Computed values

compound, space group, case, functional, remark, result
L12-ordered Au3Cu, -, "single-crystalline, specularity parameter p = 0, average over crystal orientations", r2SCAN + a Boltzmann size-effect model, not checked against measurements; its bulk resistivity comes from a calculation that missed its lab check, thin-film resistivity at 295 K and 5 nm thickness 14.1 uOhm cm; thin-film resistivity at 295 K and 10 nm thickness 9.85 uOhm cm; thin-film resistivity at 295 K and 20 nm thickness 7.46 uOhm cm; thin-film resistivity at 295 K and 50 nm thickness 5.90 uOhm cm
FeB-type HfSi, -, "(110)-oriented single crystal, current direction [001], completely diffuse boundary scattering at the surfaces", r2SCAN + a Boltzmann size-effect model, not checked against measurements; its bulk resistivity comes from a calculation that missed its lab check, thin-film resistivity at 295 K and 5 nm thickness 47.0 uOhm cm; thin-film resistivity at 295 K and 10 nm thickness 33.4 uOhm cm; thin-film resistivity at 295 K and 20 nm thickness 25.9 uOhm cm
hexagonal close-packed Os, -, "(10-10)-oriented single crystal, current direction [-12-10], completely diffuse boundary scattering at the surfaces", r2SCAN + a Boltzmann size-effect model, -, thin-film resistivity at 295 K and 5 nm thickness 12.9 uOhm cm; thin-film resistivity at 295 K and 10 nm thickness 10.9 uOhm cm; thin-film resistivity at 295 K and 20 nm thickness 9.66 uOhm cm
L12 LaSn3, -, "(001)-oriented single crystal, current direction [100], completely diffuse boundary scattering at the surfaces", r2SCAN + a Boltzmann size-effect model, not checked against measurements; its bulk resistivity comes from a calculation that missed its lab check; the lattice has imaginary phonons at 295 K in one or more functionals, thin-film resistivity at 295 K and 5 nm thickness 37.0 uOhm cm; thin-film resistivity at 295 K and 10 nm thickness 31.7 uOhm cm; thin-film resistivity at 295 K and 20 nm thickness 29.1 uOhm cm
hcp Mg, P63/mmc, "(10-10) top surface, current along [-12-10], single crystal with fully diffuse surfaces", r2SCAN + a Boltzmann size-effect model, -, thin-film resistivity at 295 K and 5 nm thickness 11.8 uOhm cm; thin-film resistivity at 295 K and 10 nm thickness 8.59 uOhm cm; thin-film resistivity at 295 K and 20 nm thickness 6.62 uOhm cm
Ga3Ni2, "P-3m1, No. 164", "single-crystalline, specularity parameter p = 0, average over crystal orientations", r2SCAN + a Boltzmann size-effect model, not checked against measurements; its bulk resistivity comes from a calculation that missed its lab check, thin-film resistivity at 295 K and 5 nm thickness 19.9 uOhm cm; thin-film resistivity at 295 K and 10 nm thickness 13.9 uOhm cm; thin-film resistivity at 295 K and 20 nm thickness 10.6 uOhm cm; thin-film resistivity at 295 K and 50 nm thickness 8.39 uOhm cm
C49 HfSi2, -, "(111) single crystal, in-plane transport perpendicular to [10-1], fully diffuse surface scattering (p = 0)", r2SCAN + a Boltzmann size-effect model, not checked against measurements; its bulk resistivity comes from a calculation that missed its lab check, thin-film resistivity at 295 K and 5 nm thickness 80.2 uOhm cm; thin-film resistivity at 295 K and 10 nm thickness 58.8 uOhm cm; thin-film resistivity at 295 K and 20 nm thickness 47.0 uOhm cm
CaNi2Si, "P6_3/mmc, No. 194", "(10-10)-oriented single crystal, current direction [-12-10], completely diffuse boundary scattering at the surfaces", r2SCAN + a Boltzmann size-effect model, not checked against measurements; its bulk resistivity comes from a calculation that missed its lab check, thin-film resistivity at 295 K and 5 nm thickness 16.5 uOhm cm; thin-film resistivity at 295 K and 10 nm thickness 12.5 uOhm cm; thin-film resistivity at 295 K and 20 nm thickness 10.3 uOhm cm
PdY, "Cmcm, No. 63", "(101) single crystal, in-plane transport perpendicular to [10-1], fully diffuse surface scattering (p = 0)", r2SCAN + a Boltzmann size-effect model, not checked against measurements; its bulk resistivity comes from a calculation that missed its lab check, thin-film resistivity at 295 K and 5 nm thickness 57.2 uOhm cm; thin-film resistivity at 295 K and 10 nm thickness 41.7 uOhm cm; thin-film resistivity at 295 K and 20 nm thickness 33.8 uOhm cm
YNi4B, P6/mmm, "(11-20) top surface, current in that plane and perpendicular to [0001], single crystal with fully diffuse surfaces", r2SCAN + a Boltzmann size-effect model, not checked against measurements; its bulk resistivity comes from a calculation that missed its lab check, thin-film resistivity at 295 K and 5 nm thickness 55.6 uOhm cm; thin-film resistivity at 295 K and 10 nm thickness 42.4 uOhm cm; thin-film resistivity at 295 K and 20 nm thickness 35.2 uOhm cm
RhBe, Pm-3m, "averaged over orientations, single crystal with fully diffuse surfaces", r2SCAN + spin-orbit coupling + a Boltzmann size-effect model, not checked against measurements; its bulk resistivity comes from a calculation that missed its lab check, thin-film resistivity at 295 K and 5 nm thickness 11.8 uOhm cm; thin-film resistivity at 295 K and 10 nm thickness 9.18 uOhm cm; thin-film resistivity at 295 K and 20 nm thickness 7.78 uOhm cm; thin-film resistivity at 295 K and 50 nm thickness 6.97 uOhm cm
HfRuP, P-62m, "averaged over orientations, single crystal with fully diffuse surfaces", PBEsol + a Boltzmann size-effect model, not checked against measurements; its bulk resistivity comes from a calculation that missed its lab check; the lattice has imaginary phonons at 295 K in one or more functionals; the mean free path is too short for Boltzmann transport to be reliable, thin-film resistivity at 295 K and 5 nm thickness 336 uOhm cm; thin-film resistivity at 295 K and 10 nm thickness 322 uOhm cm; thin-film resistivity at 295 K and 20 nm thickness 315 uOhm cm; thin-film resistivity at 295 K and 50 nm thickness 311 uOhm cm